Calculated properties

formula & system & theory & remark & result \\
\hline
glassy Zr2Al2O7 & reaction Al-O + NH3 → Al-NH2 + H-O of one molecule with one Al-O bond, at one 1.85 Å bond picked as typical, with the attacked Al bonded to 6 O, and the leaving O to 2 Al and 1 Zr at angles of 111° and 114° to the bond, in the product & r2SCAN+rVV10 & a learned potential made the glass; other bonds change too; the attacked bond doesn't fully break & separation between the Al under attack and the departing O 1.93 Å; distance between the attacked Al and the N of the molecule 1.95 Å; interatomic distance between the reacting molecule's N and the migrating H 2.45 Å; leaving O–transferred H separation 1.00 Å \\
glassy Al2O3 & reaction Al-O + H2O → Al-OH + H-O of one molecule with one Al-O bond, at one 1.83 Å bond picked for a low transition state and for a low product, with the attacked Al bonded to 5 O, and the leaving O to 3 Al at angles of 118° and 148° to the bond, with the molecule beside it, before it reacts & r2SCAN+rVV10 & a learned potential made the glass; other bonds change too & separation between the Al under attack and the departing O 2.96 Å; distance between the attacked Al and the O of the molecule 1.88 Å; interatomic distance between the reacting molecule's O and the migrating H 1.00 Å; leaving O–transferred H separation 2.25 Å \\